Simulation summary

amorphous InGaZnO4 (cooled at 3 K/ps), Zn atom (neighbours O at 2.05, 2.07, 2.15, 2.20 and 2.46 Å; nearest metal Ga at 2.77 Å; 3.36 Å from the defect) at an O vacancy holding one H (charge 0; as H on metal; the missing O was bonded to 2 In and 1 Ga; nearest metals Ga at 1.7 Å, In at 2.0 Å, In at 2.4 Å, Ga at 3.3 Å and Zn at 3.4 Å) by LAK on r²SCAN geometries (remark: not checked against measurements; a learned potential made the glass; it may ionize in a larger cell; the isotropic part lacks core polarization; this form is never the stable one in HSE06) → isotropic ⁶⁷Zn hyperfine coupling constant 149 MHz, principal ⁶⁷Zn HFCC (smallest in magnitude) 140 MHz, intermediate-magnitude principal component of the zinc-67 hyperfine interaction 144 MHz, ⁶⁷Zn hyperfine tensor eigenvalue of greatest magnitude 164 MHz